Calculated properties

Compound; System; Theory; Remark; Shortest bond from adsorbate H to surface Ru [Å]
H2 on Ru(0001) precovered with 0.25 ML O in hcp sites, (2×2) cell; intact molecule, surface coverage 0.99 nm^-2; rev-vdW-DF2; partly dissociated, with a bond stretched by over 18%; 1.78